When a C atom (in C9H17N2Zr; bonded to H, 2 C and Zr; one of 5 alike) of the adsorbed product of the step O-H* + ZrCp(NMe2)3 → O-Zr(C5H5)(NMe2)2* + HNMe2 on (0001) face of alpha-phase Al$_{2}$O$_{3}$, hydroxylated to 5.1 terminally bound and 5.1 bridge-bonded OH per nm² (at a coverage of 0.73/nm²) is calculated with PBEsol ΔSCF on r²SCAN+rVV10 geometries (remark: not checked against measurements; the product may have lower forms), the C 1s CLS vs. gaseous ZrCp(NMe2)3 (C bonded to H, 2 C and Zr) is 0.67 eV.